HSE06+D3 predicts that orthorhombic Bi<sub>2</sub>ZnTiO<sub>6</sub> in #38 has a volume per atom of 13.1 Å³ per atom.
r²SCAN+rVV10 predicts that orthorhombic TiSnS<sub>3</sub> in #62 has a chain binding energy of 437 meV/Å and an E<sub>bind</sub> of chains excluding the dispersion term E<sub>disp</sub> of 207 meV/Å.
PBE gives BaLaCuTe3 in Cmcm a mass per unit volume of 5.89 g/cm³, a formation energy ΔE<sub>cp</sub> relative to the most competing phases of -7 meV/atom and a cohesion energy of 4.13 eV/atom.
PBEsol+DMFT at 600 K with a fixed double counting predicts that Co2Pt4Ga in C2/m (double counting: fixed, kelvin: 600) has a magnetic-ion character at the poorer band edge in DMFT, set to 0 if gapless or if a wide band determines the gap of 0.0 % and a site-averaged persistent magnetic moment μ_Co in DMFT of 1.4 Bohr magnetons.